Relaxed structures from a DFT study of N on C's site near the interface of SiO2 on the polar faces of 4H-SiC

They can include metastable forms and reference structures, such as a clean host or a free molecule. Learned potentials proposed many of the starting structures, and made any amorphous part.

A periodic cell (C90H8NO63Si120, charge +3), relaxed in r2SCAN:
282
Lattice="11.0972 0 0 -0.4268 11.089 0 -0.8096 0.6209 25.9901" pbc="T T T"
C 4.054 4.634 0.493
C 4.929 1.634 0.635
C 3.171 7.628 0.61
C 10.851 0.112 0.744
C 7.964 1.044 0.707
C 1.883 2.385 0.744
C 0.958 5.29 0.691
C 6.163 6.861 0.685
C 8.28 9.029 0.685
C 2.317 10.565 0.741
C 10.008 3.046 0.765
C 7.026 3.886 0.762
C 9.194 6.055 0.775
C 0.189 8.292 0.785
C 5.302 9.817 0.766
Si 3.622 2.903 1.222
Si 2.756 5.868 1.159
Si 6.581 2.176 1.336
Si 5.729 5.134 1.282
Si 7.844 7.342 1.344
Si 4.874 8.091 1.319
Si 1.901 8.83 1.33
Si 7.025 10.327 1.253
Si 4.027 11.048 1.348
Si 1.455 0.664 1.365
Si 0.592 3.573 1.375
Si 8.729 4.31 1.376
Si -0.225 6.611 1.434
Si 9.978 9.51 1.365
Si 9.631 1.365 1.484
C 2.747 5.842 3.114
C 1.47 0.669 3.249
C 6.597 2.147 3.223
C 3.62 2.897 3.154
C 8.736 4.356 3.248
C 5.728 5.109 3.184
C 7.882 7.316 3.221
C 4.88 8.071 3.205
C 1.907 8.807 3.221
C 10.004 9.521 3.248
C 7.037 10.311 3.177
C 4.036 11.034 3.231
C 9.603 1.387 3.32
C 0.618 3.609 3.251
C -0.22 6.571 3.275
Si 5.306 3.388 3.836
Si 2.339 4.127 3.815
Si 7.434 5.594 3.85
Si 4.447 6.344 3.819
Si 1.501 7.08 3.849
Si 6.588 8.576 3.831
Si 6.168 0.429 3.856
Si 3.183 1.18 3.85
Si 0.21 1.896 3.915
Si 8.296 2.633 3.884
Si 10.442 4.844 3.886
Si 9.579 7.813 3.887
Si 3.606 9.311 3.861
Si 0.62 10.031 3.876
Si 8.724 10.754 3.893
C 6.173 0.415 5.75
C 5.316 3.379 5.737
C 2.346 4.124 5.728
C 7.444 5.595 5.74
C 4.455 6.343 5.723
C 1.496 7.074 5.743
C 6.593 8.564 5.729
C 3.187 1.171 5.755
C 0.204 1.896 5.79
C 8.299 2.631 5.765
C 10.445 4.849 5.763
C 9.587 7.807 5.766
C 3.61 9.303 5.755
C 0.625 10.029 5.771
C 8.726 10.754 5.774
Si 1.486 0.666 6.405
Si 9.584 1.394 6.388
Si 6.59 2.135 6.38
Si 3.617 2.889 6.386
Si 0.643 3.626 6.382
Si 8.732 4.359 6.374
Si 5.734 5.107 6.362
Si 2.766 5.84 6.383
Si -0.212 6.576 6.375
Si 7.869 7.324 6.366
Si 4.889 8.064 6.373
Si 1.912 8.797 6.392
Si 10.016 9.53 6.402
Si 7.02 10.275 6.398
Si 4.041 11.024 6.39
C 5.729 5.114 8.245
C -0.21 6.584 8.25
C 7.864 7.334 8.24
C 1.483 0.671 8.296
C 9.579 1.393 8.26
C 6.583 2.128 8.264
C 3.617 2.887 8.288
C 0.647 3.631 8.26
C 8.733 4.36 8.25
C 2.762 5.844 8.28
C 4.89 8.067 8.27
C 1.91 8.8 8.284
C 10.013 9.537 8.285
C 7.016 10.281 8.292
C 4.038 11.023 8.29
Si 6.997 3.859 8.847
Si 9.167 6.114 8.838
Si 7.881 0.918 8.925
Si 4.887 1.651 8.944
Si 1.914 2.402 8.932
Si 10.044 3.107 8.861
Si 4.038 4.608 8.926
Si 1.058 5.347 8.92
Si 6.169 6.831 8.898
Si 3.193 7.564 8.924
Si 0.202 8.301 8.911
Si 8.301 9.045 8.913
Si 5.312 9.785 8.928
Si 2.338 10.523 8.921
Si -0.659 11.266 8.917
C 10.055 3.096 10.722
C 6.986 3.851 10.697
C 9.164 6.122 10.685
C 7.883 0.925 10.836
C 1.911 2.412 10.836
C 4.041 4.61 10.833
C 1.055 5.346 10.828
C 6.168 6.834 10.795
C 3.196 7.568 10.83
C 0.197 8.299 10.801
C 8.296 9.048 10.808
C 5.309 9.79 10.848
C 2.337 10.527 10.822
C -0.664 11.276 10.806
C 4.884 1.649 10.889
Si 8.732 4.36 11.122
Si 1.471 0.682 11.416
Si 5.772 5.097 11.408
Si -0.257 6.564 11.416
Si 7.882 7.302 11.409
Si 1.898 8.798 11.43
Si 10.013 9.546 11.413
Si 9.592 1.431 11.474
Si 6.615 2.17 11.466
Si 3.6 2.908 11.514
Si 0.605 3.628 11.473
Si 2.765 5.845 11.472
Si 4.901 8.059 11.477
Si 7.026 10.286 11.455
Si 4.026 11.004 11.458
C 8.742 4.333 12.845
C 1.498 0.667 13.269
C 5.818 5.085 13.284
C -0.282 6.539 13.315
C 7.901 7.272 13.302
C 1.888 8.812 13.305
C 10.012 9.561 13.279
C 7.003 10.284 13.344
C 6.613 2.172 13.399
C 0.572 3.626 13.418
C 2.789 5.856 13.376
C 4.92 8.074 13.421
N 4.024 10.993 13.39
C 9.597 1.451 13.451
C 3.597 2.903 13.477
Si 7.64 5.439 13.828
Si 8.367 2.88 13.917
Si 10.199 4.795 13.878
Si 1.423 7.07 13.923
Si 9.595 7.818 13.878
Si 0.608 10.045 13.909
Si 6.188 0.438 13.986
Si 3.157 1.149 13.971
Si 0.244 1.878 14.016
Si 5.353 3.423 13.995
Si 4.556 6.3 13.952
Si 6.668 8.525 13.997
Si 8.73 10.783 13.96
Si 2.244 4.196 14.073
Si 3.547 9.177 14.064
C 8.722 4.41 15.175
H 1.262 7.167 15.366
O 9.538 7.956 15.502
O 0.655 10.209 15.548
O 5.952 0.414 15.571
O 3.004 0.933 15.577
O 5.514 3.636 15.616
O 4.802 6.174 15.571
O 6.99 8.57 15.618
O 8.725 10.525 15.583
O 0.494 1.676 15.662
O 1.981 4.483 15.676
O 3.334 8.967 15.665
Si 1.552 0.528 16.245
Si 8.488 9.014 16.169
H 8.704 4.452 16.261
Si 5.184 4.925 16.556
Si 6.194 0.734 17.149
H 10.438 1.832 17.146
Si 2.386 5.135 17.124
O 2.435 6.753 17.084
Si 3.077 8.244 17.142
O 7.444 1.75 17.264
O 3.868 4.571 17.417
O 6.269 5.296 17.679
O 8.757 8.969 17.729
O 4.873 1.454 17.752
O 4.545 8.163 17.785
O 6.065 10.387 17.839
O 1.247 11.512 17.836
O 10.002 1.527 17.951
O 2.087 9.114 18.069
O 1.488 4.581 18.343
Si 8.581 2.144 18.362
O 8.689 3.768 18.487
Si 5.577 9.056 18.642
O 8.942 6.475 18.68
Si 8.391 7.976 18.955
Si 1.473 10.327 18.958
O 6.778 8.062 19.053
Si 4.553 2.215 19.159
O 2.99 2.6 19.279
Si 5.883 5.039 19.281
O 5.491 3.48 19.414
Si 8.697 5.068 19.464
O 0.046 10.023 19.633
Si 1.877 3.692 19.664
O 8.123 1.444 19.75
H 4.828 5.928 19.758
O 4.842 9.554 19.974
O 7.236 5.228 20.147
O 0.529 2.974 20.205
O 2.491 10.662 20.188
O 4.962 1.157 20.301
O 9.052 8.567 20.291
O 9.81 4.859 20.608
Si 4.048 10.758 20.674
Si 10.08 9.699 20.806
O 2.426 4.644 20.887
Si 8.646 1.167 21.25
Si -0.529 3.593 21.279
O 9.232 10.989 21.293
O 9.495 2.477 21.712
O 1.053 6.709 21.746
O -0.224 9.055 22.07
O 7.339 0.928 22.204
Si 1.631 5.249 22.166
O 4.507 10.653 22.227
O 0.379 4.231 22.494
Si 0.197 7.66 22.731
Si 5.615 11.513 23.049
O 9.961 6.817 23.183
O 2.505 5.509 23.515
O 5.222 1.555 23.84
O 1.134 7.929 24.041
O 8.818 4.47 24.093
O 4.122 3.704 24.22
O 9.757 2.031 24.303
O 5.079 5.988 24.306
O 3.943 8.188 24.259
O 6.699 8.228 24.28
O 2.402 10.127 24.328
O 8.716 10.366 24.323
O 6.157 10.642 24.297
O 0.001 11.235 24.319
O 2.61 1.601 24.36
Si 9.584 5.883 24.423
Si 3.673 5.178 24.58
Si 4.073 2.205 24.727
Si 2.443 8.567 24.735
Si 5.324 7.512 24.795
Si 7.318 9.669 24.809
Si 1.501 11.326 24.877
Si 9.634 11.622 24.857
Si 8.793 3.121 25.019
O 7.438 2.136 25.319
O -0.111 5.707 25.283
O 8.569 6.774 25.355
H 0.992 3.019 25.638
H 6.246 4.491 25.656
H -0.639 8.862 25.68
H 4.462 10.447 25.663

A periodic cell (C90H8NO63Si120, net moment 1 μB), relaxed in r2SCAN:
282
Lattice="11.0972 0 0 -0.4268 11.089 0 -0.8096 0.6209 25.9901" pbc="T T T"
C 4.06 4.636 0.499
C 4.932 1.635 0.64
C 3.169 7.628 0.622
C 7.959 1.044 0.732
C 0.971 5.303 0.722
C 6.157 6.864 0.695
C 8.275 9.03 0.696
C 10.849 0.114 0.755
C 1.886 2.384 0.754
C 10.013 3.054 0.777
C 7.032 3.892 0.771
C 9.182 6.069 0.808
C 0.182 8.291 0.796
C 5.303 9.818 0.777
C 2.316 10.563 0.751
Si 3.627 2.899 1.23
Si 2.754 5.855 1.165
Si 6.594 2.178 1.343
Si 5.737 5.13 1.29
Si 7.853 7.323 1.347
Si 4.877 8.087 1.329
Si 1.894 8.821 1.337
Si 7.032 10.323 1.266
Si 1.458 0.663 1.374
Si 0.605 3.58 1.378
Si 8.737 4.32 1.383
Si -0.227 6.588 1.429
Si 9.983 9.502 1.371
Si 4.033 11.045 1.355
Si 9.633 1.367 1.489
C 2.751 5.844 3.121
C 6.593 2.153 3.231
C 3.62 2.899 3.159
C 5.728 5.113 3.191
C 7.875 7.321 3.23
C 4.878 8.074 3.213
C 1.904 8.807 3.226
C 7.034 10.312 3.187
C 4.035 11.038 3.235
C 1.468 0.669 3.255
C 9.602 1.39 3.325
C 0.618 3.61 3.257
C 8.735 4.358 3.257
C -0.222 6.574 3.283
C 9.999 9.523 3.254
Si 5.309 3.388 3.838
Si 2.34 4.126 3.817
Si 4.448 6.342 3.82
Si 1.497 7.073 3.847
Si 6.591 8.572 3.833
Si 6.172 0.43 3.856
Si 3.184 1.179 3.852
Si 0.21 1.896 3.916
Si 8.298 2.633 3.886
Si 10.445 4.845 3.887
Si 7.437 5.596 3.85
Si 9.581 7.806 3.884
Si 3.606 9.307 3.86
Si 0.619 10.027 3.875
Si 8.725 10.753 3.894
C 5.314 3.38 5.743
C 2.344 4.125 5.732
C 7.442 5.596 5.744
C 4.454 6.343 5.727
C 1.493 7.073 5.745
C 6.59 8.566 5.737
C 6.17 0.417 5.751
C 3.185 1.171 5.757
C 0.201 1.897 5.793
C 8.298 2.632 5.768
C 10.443 4.849 5.768
C 9.585 7.807 5.769
C 3.608 9.303 5.756
C 0.622 10.029 5.773
C 8.724 10.755 5.778
Si 1.483 0.669 6.402
Si 9.578 1.396 6.386
Si 6.588 2.137 6.377
Si 3.613 2.892 6.384
Si 0.641 3.629 6.381
Si 8.728 4.362 6.37
Si 5.731 5.112 6.361
Si 2.762 5.845 6.38
Si -0.216 6.578 6.371
Si 7.865 7.327 6.364
Si 4.884 8.067 6.371
Si 1.909 8.797 6.387
Si 10.01 9.532 6.397
Si 7.015 10.28 6.396
Si 4.038 11.025 6.383
C 5.728 5.115 8.248
C 7.863 7.335 8.244
C 1.482 0.673 8.297
C 9.579 1.396 8.263
C 6.584 2.13 8.265
C 3.615 2.888 8.289
C 0.644 3.632 8.263
C 8.731 4.361 8.251
C 2.76 5.845 8.282
C -0.212 6.586 8.252
C 4.887 8.069 8.273
C 1.909 8.8 8.283
C 10.011 9.539 8.285
C 7.014 10.284 8.294
C 4.036 11.024 8.287
Si 6.995 3.864 8.845
Si 9.163 6.116 8.836
Si 7.877 0.924 8.921
Si 4.885 1.655 8.939
Si 1.911 2.406 8.926
Si 10.038 3.113 8.857
Si 4.035 4.612 8.921
Si 1.053 5.351 8.914
Si 6.165 6.835 8.895
Si 3.189 7.568 8.918
Si 0.199 8.307 8.906
Si 8.296 9.05 8.908
Si 5.308 9.79 8.924
Si 2.334 10.526 8.916
Si -0.663 11.269 8.911
C 10.05 3.105 10.721
C 6.988 3.858 10.7
C 9.161 6.124 10.69
C 7.88 0.932 10.84
C 1.912 2.415 10.835
C 4.038 4.616 10.83
C 1.052 5.349 10.828
C 6.165 6.837 10.797
C 3.193 7.574 10.832
C 0.196 8.303 10.8
C 8.294 9.054 10.806
C 5.304 9.796 10.849
C 2.333 10.53 10.822
C -0.666 11.278 10.804
C 4.883 1.652 10.88
Si 8.733 4.361 11.126
Si 1.471 0.681 11.411
Si 5.771 5.093 11.405
Si -0.259 6.568 11.408
Si 7.883 7.306 11.402
Si 1.895 8.802 11.425
Si 10.014 9.549 11.405
Si 7.024 10.287 11.449
Si 4.022 11.014 11.44
Si 9.596 1.435 11.463
Si 6.605 2.181 11.462
Si 3.608 2.908 11.506
Si 0.603 3.625 11.464
Si 2.764 5.845 11.46
Si 4.902 8.062 11.47
C 8.736 4.334 12.854
C 1.496 0.665 13.27
C 5.816 5.088 13.288
C -0.283 6.54 13.313
C 7.901 7.274 13.3
C 1.889 8.807 13.308
C 10.009 9.564 13.278
C 7.003 10.286 13.345
C 9.597 1.453 13.446
C 6.611 2.173 13.399
C 0.568 3.625 13.418
C 2.785 5.854 13.372
C 4.916 8.072 13.422
N 4.026 10.988 13.402
C 3.591 2.903 13.476
Si 7.637 5.442 13.828
Si 8.362 2.87 13.921
Si 10.2 4.794 13.879
Si 4.55 6.299 13.938
Si 1.423 7.067 13.911
Si 9.595 7.818 13.861
Si 0.608 10.043 13.894
Si 6.191 0.439 13.978
Si 3.155 1.149 13.956
Si 0.242 1.876 13.999
Si 5.348 3.421 13.967
Si 6.666 8.525 13.979
Si 8.727 10.789 13.95
Si 2.245 4.188 14.056
Si 3.549 9.177 14.059
C 8.724 4.407 15.181
H 1.266 7.156 15.357
O 9.54 7.953 15.494
O 0.659 10.199 15.544
O 5.947 0.41 15.573
O 3.002 0.936 15.574
O 5.499 3.626 15.607
O 4.779 6.17 15.571
O 6.986 8.569 15.614
O 8.726 10.525 15.582
O 0.48 1.662 15.662
O 2.003 4.469 15.675
O 3.338 8.973 15.675
Si 8.487 9.011 16.148
Si 1.552 0.523 16.226
H 8.707 4.45 16.266
Si 5.182 4.918 16.533
Si 6.184 0.731 17.138
H 10.399 1.76 17.087
Si 2.397 5.13 17.111
O 2.436 6.749 17.096
Si 3.079 8.24 17.131
O 7.423 1.754 17.283
O 3.879 4.575 17.43
O 6.272 5.287 17.662
O 8.753 8.96 17.715
O 4.859 1.44 17.754
O 4.542 8.157 17.796
O 6.061 10.387 17.843
O 1.249 11.501 17.826
O 9.992 1.516 17.93
O 2.092 9.101 18.079
O 1.494 4.582 18.336
Si 8.578 2.134 18.36
O 8.692 3.756 18.501
Si 5.576 9.056 18.639
O 8.938 6.467 18.681
Si 8.392 7.974 18.942
Si 1.479 10.325 18.95
O 6.78 8.064 19.055
Si 4.548 2.21 19.154
O 2.989 2.601 19.283
Si 5.879 5.032 19.257
O 5.494 3.472 19.402
Si 8.693 5.061 19.468
O 0.056 10.023 19.64
Si 1.876 3.7 19.66
H 4.826 5.92 19.738
O 8.136 1.431 19.752
O 4.847 9.556 19.975
O 7.226 5.223 20.136
O 0.525 2.982 20.192
O 2.5 10.664 20.18
O 4.962 1.16 20.301
O 9.063 8.561 20.275
O 9.802 4.855 20.616
Si 4.054 10.76 20.68
Si 10.089 9.686 20.812
O 2.426 4.648 20.882
Si 8.65 1.156 21.258
Si -0.525 3.592 21.283
O 9.233 10.974 21.289
O 9.506 2.466 21.702
O 1.046 6.698 21.751
O -0.223 9.033 22.069
O 7.337 0.926 22.195
Si 1.64 5.246 22.178
O 4.518 10.655 22.227
O 0.395 4.215 22.487
Si 0.195 7.642 22.756
Si 5.618 11.521 23.067
O 9.963 6.803 23.198
O 2.52 5.504 23.51
O 5.213 1.571 23.821
O 1.145 7.92 24.042
O 8.832 4.466 24.093
O 4.114 3.704 24.219
O 9.76 2.036 24.307
O 5.073 5.996 24.303
O 3.936 8.19 24.264
O 6.675 8.251 24.273
O 2.383 10.121 24.327
O 8.708 10.379 24.326
O 6.163 10.659 24.306
O -0.002 11.246 24.325
O 2.618 1.59 24.36
Si 9.588 5.883 24.469
Si 3.676 5.178 24.606
Si 4.073 2.208 24.747
Si 5.319 7.517 24.817
Si 2.441 8.567 24.764
Si 7.317 9.673 24.834
Si 1.497 11.325 24.899
Si 9.63 11.632 24.882
Si 8.796 3.127 25.041
O 7.442 2.146 25.321
O -0.095 5.671 25.28
O 8.546 6.771 25.348
H 0.995 3.017 25.649
H 6.254 4.501 25.666
H -0.648 8.865 25.691
H 4.461 10.449 25.674

A periodic cell (C90H8NO63Si120, charge +1), relaxed in r2SCAN:
282
Lattice="11.0972 0 0 -0.4268 11.089 0 -0.8096 0.6209 25.9901" pbc="T T T"
C 4.063 4.634 0.502
C 4.934 1.633 0.644
C 3.173 7.625 0.623
C 7.962 1.04 0.732
C 0.974 5.301 0.723
C 6.16 6.862 0.696
C 8.278 9.027 0.697
C 10.852 0.112 0.757
C 1.888 2.381 0.756
C 10.015 3.05 0.78
C 7.035 3.889 0.774
C 9.185 6.066 0.811
C 0.185 8.289 0.799
C 5.306 9.815 0.779
C 2.319 10.56 0.753
Si 3.628 2.897 1.227
Si 2.756 5.852 1.163
Si 6.598 2.174 1.342
Si 5.74 5.129 1.288
Si 7.855 7.32 1.346
Si 4.879 8.084 1.326
Si 1.898 8.818 1.336
Si 7.036 10.32 1.263
Si 1.461 0.66 1.372
Si 0.607 3.578 1.376
Si 8.74 4.316 1.384
Si -0.223 6.585 1.429
Si 9.985 9.499 1.369
Si 4.035 11.042 1.355
Si 9.635 1.364 1.488
C 2.753 5.842 3.124
C 6.597 2.15 3.233
C 3.622 2.897 3.161
C 5.731 5.111 3.193
C 7.878 7.318 3.232
C 4.88 8.071 3.215
C 1.907 8.805 3.229
C 7.036 10.311 3.189
C 4.037 11.035 3.239
C 1.471 0.667 3.257
C 9.604 1.387 3.327
C 0.621 3.608 3.26
C 8.738 4.355 3.26
C -0.219 6.571 3.287
C 10.002 9.521 3.256
Si 3.187 1.178 3.849
Si 5.312 3.386 3.836
Si 2.343 4.125 3.814
Si 7.441 5.593 3.849
Si 4.451 6.34 3.818
Si 1.499 7.071 3.845
Si 6.594 8.57 3.83
Si 6.173 0.428 3.854
Si 0.213 1.895 3.914
Si 8.301 2.632 3.884
Si 10.448 4.843 3.886
Si 9.584 7.803 3.882
Si 3.609 9.306 3.858
Si 0.621 10.025 3.873
Si 8.728 10.75 3.892
C 5.316 3.38 5.744
C 2.346 4.125 5.734
C 7.445 5.595 5.747
C 4.457 6.343 5.729
C 1.496 7.073 5.748
C 6.593 8.565 5.737
C 6.173 0.417 5.754
C 3.187 1.172 5.76
C 0.204 1.896 5.795
C 8.3 2.631 5.771
C 10.445 4.849 5.77
C 9.587 7.807 5.771
C 3.61 9.303 5.76
C 0.624 10.029 5.775
C 8.726 10.754 5.78
Si 1.484 0.668 6.398
Si 9.582 1.395 6.382
Si 6.588 2.138 6.373
Si 3.616 2.893 6.381
Si 0.642 3.628 6.377
Si 8.73 4.361 6.37
Si 5.733 5.111 6.357
Si 2.765 5.844 6.377
Si -0.214 6.578 6.368
Si 7.867 7.327 6.36
Si 4.887 8.067 6.366
Si 1.91 8.798 6.385
Si 10.012 9.531 6.395
Si 7.017 10.277 6.391
Si 4.04 11.026 6.382
C 5.73 5.114 8.249
C 7.865 7.334 8.244
C 1.483 0.671 8.299
C 9.58 1.393 8.262
C 6.584 2.129 8.267
C 3.617 2.887 8.291
C 0.647 3.63 8.262
C 8.734 4.359 8.255
C 2.762 5.843 8.284
C -0.21 6.584 8.252
C 4.889 8.067 8.273
C 1.91 8.799 8.286
C 10.013 9.537 8.287
C 7.016 10.282 8.294
C 4.038 11.023 8.291
Si 6.996 3.862 8.84
Si 9.165 6.116 8.831
Si 7.879 0.92 8.915
Si 4.887 1.654 8.933
Si 1.912 2.404 8.923
Si 10.042 3.109 8.852
Si 4.037 4.611 8.917
Si 1.055 5.348 8.911
Si 6.168 6.833 8.889
Si 3.191 7.566 8.915
Si 0.199 8.302 8.902
Si 8.299 9.047 8.904
Si 5.311 9.786 8.917
Si 2.336 10.524 8.911
Si -0.662 11.268 8.907
C 10.054 3.098 10.72
C 6.986 3.852 10.698
C 9.163 6.122 10.686
C 7.883 0.926 10.836
C 1.911 2.411 10.837
C 4.041 4.61 10.834
C 1.054 5.346 10.828
C 6.167 6.834 10.796
C 3.195 7.568 10.831
C 0.196 8.299 10.802
C 8.295 9.048 10.808
C 5.309 9.79 10.847
C 2.336 10.527 10.822
C -0.664 11.276 10.807
C 4.884 1.65 10.889
Si 8.736 4.357 11.114
Si 1.472 0.68 11.407
Si 5.773 5.096 11.398
Si -0.256 6.563 11.405
Si 7.883 7.301 11.398
Si 1.899 8.796 11.421
Si 10.014 9.545 11.403
Si 7.027 10.285 11.445
Si 4.026 11.004 11.442
Si 9.594 1.43 11.459
Si 6.616 2.17 11.455
Si 3.6 2.905 11.502
Si 0.606 3.626 11.461
Si 2.765 5.842 11.461
Si 4.901 8.058 11.465
C 8.738 4.338 12.841
C 1.497 0.666 13.268
C 5.816 5.087 13.283
C -0.283 6.539 13.312
C 7.899 7.274 13.3
C 1.887 8.812 13.304
C 10.01 9.561 13.277
C 7.001 10.285 13.342
C 9.596 1.452 13.449
C 6.611 2.173 13.396
C 0.57 3.627 13.419
C 2.788 5.857 13.374
C 4.918 8.075 13.419
N 4.023 10.993 13.393
C 3.596 2.902 13.476
Si 7.639 5.44 13.819
Si 8.367 2.881 13.907
Si 10.198 4.794 13.869
Si 4.553 6.3 13.942
Si 1.422 7.07 13.913
Si 9.594 7.817 13.867
Si 0.607 10.043 13.901
Si 6.187 0.439 13.976
Si 3.156 1.148 13.964
Si 0.243 1.878 14.008
Si 5.352 3.423 13.985
Si 6.667 8.525 13.987
Si 8.729 10.783 13.951
Si 2.244 4.194 14.063
Si 3.547 9.18 14.055
C 8.722 4.41 15.17
H 1.263 7.166 15.357
O 9.538 7.954 15.496
O 0.656 10.205 15.546
O 5.953 0.418 15.567
O 3.002 0.935 15.575
O 5.508 3.634 15.613
O 4.797 6.176 15.567
O 6.987 8.569 15.615
O 8.723 10.524 15.579
O 0.489 1.671 15.661
O 1.991 4.479 15.675
O 3.339 8.974 15.664
Si 1.551 0.525 16.237
Si 8.487 9.012 16.157
H 8.703 4.451 16.256
Si 5.186 4.927 16.544
Si 6.192 0.733 17.141
H 10.417 1.797 17.117
Si 2.393 5.137 17.116
O 2.439 6.756 17.083
Si 3.081 8.247 17.133
O 7.435 1.754 17.273
O 3.875 4.579 17.419
O 6.274 5.297 17.668
O 8.757 8.963 17.72
O 4.867 1.442 17.751
O 4.546 8.164 17.786
O 6.069 10.385 17.831
O 1.248 11.507 17.832
O 9.995 1.516 17.939
O 2.093 9.111 18.069
O 1.494 4.589 18.339
Si 8.58 2.137 18.366
O 8.693 3.76 18.494
Si 5.581 9.059 18.637
O 8.941 6.468 18.678
Si 8.395 7.974 18.948
O 6.781 8.063 19.049
Si 1.479 10.326 18.958
Si 4.552 2.212 19.153
O 2.992 2.608 19.272
Si 5.886 5.035 19.267
O 5.5 3.474 19.393
Si 8.7 5.062 19.468
O 0.056 10.019 19.64
Si 1.879 3.702 19.663
H 4.83 5.921 19.745
O 8.131 1.432 19.752
O 4.849 9.563 19.968
O 7.235 5.223 20.141
O 0.53 2.98 20.192
O 2.502 10.664 20.183
O 4.962 1.163 20.3
O 9.062 8.561 20.28
O 9.812 4.854 20.611
Si 4.057 10.763 20.682
Si 10.089 9.687 20.817
O 2.431 4.649 20.883
Si 8.651 1.158 21.259
Si -0.52 3.59 21.284
O 9.235 10.976 21.288
O 9.507 2.468 21.701
O 1.05 6.699 21.753
O -0.222 9.034 22.072
O 7.339 0.926 22.198
Si 1.643 5.247 22.18
O 4.523 10.654 22.227
O 0.399 4.214 22.487
Si 0.197 7.642 22.757
Si 5.622 11.518 23.07
O 9.966 6.803 23.201
O 2.524 5.504 23.513
O 5.216 1.566 23.827
O 1.146 7.92 24.046
O 8.833 4.465 24.097
O 4.117 3.702 24.223
O 9.764 2.034 24.308
O 5.079 5.992 24.308
O 3.94 8.186 24.266
O 6.681 8.246 24.276
O 2.391 10.12 24.331
O 8.713 10.375 24.328
O 6.166 10.655 24.308
O 0.001 11.24 24.328
O 2.62 1.589 24.365
Si 9.591 5.882 24.469
Si 3.68 5.176 24.605
Si 4.076 2.206 24.747
Si 5.323 7.514 24.816
Si 2.445 8.564 24.762
Si 7.321 9.669 24.833
Si 1.5 11.322 24.899
Si 9.634 11.629 24.88
Si 8.799 3.124 25.04
O 7.446 2.142 25.323
O -0.092 5.666 25.283
O 8.552 6.769 25.353
H 0.997 3.014 25.65
H 6.256 4.498 25.669
H -0.644 8.862 25.694
H 4.463 10.446 25.677
